DFT results

crystal & system & theory & remark & result \\
\hline
YAG (YAG) & Ti at an interstitial site (Ti$_\text{i}$) & hybrid DFT (HSE06) & a lower state may be missing; this method missed its lab check on levels & ZPL of the conduction-band-to-defect transition (initial charge state +4) 3.66 eV; relaxation energy for electron capture in charge state +4 1.51 eV; average phonon energy for electron capture in charge state +4 67 meV; classical ΔE$_b$ for nonradiative electron capture at charge +4 0.76 eV; luminescence band maximum for radiative capture of an electron by the defect with charge +4 2.14 eV; photoluminescence linewidth at 300 K for recombination of a conduction-band electron with the defect in charge state +4 0.81 eV \\
amorphous WO$_3$ with 4.1 × 10¹⁴ OH/cm² (model of W native oxide) & reaction butanal → butanal* (bound by its C and its O), 1.46 nm² cell & rev-vdW-DF2//r2SCAN+rVV10 & r2SCAN+rVV10 missed its lab check on barriers; a higher saddle may lie on the way; an unconfirmed saddle; one patch of a glass that a learned potential made & activation barrier from the adsorbed state 1.00 eV; apparent barrier (transition state vs. separated reactants) 0.01 eV \\
gaseous GeMe3Et & - & PBE0-D3(BJ) & - & min. d(Ge-C) (central atom–ligand) 1.953 Å; maximum Ge-C distance between the central atom and its ligands 1.960 Å; intrinsic atomic orbital charge on the central Ge 1.01 e; QTAIM charge on the central Ge 1.60 e \\
a (100) superlattice of rutile TiO2 and SnO2 & 5 and 1 cation planes in turn, stress-free, space group P2/m & DD-PBE0 on r2SCAN+rVV10 geometries & not checked against measurements; the rutile cell can't hold a distortion that may lower it & computed band gap E$_g$ 3.15 eV \\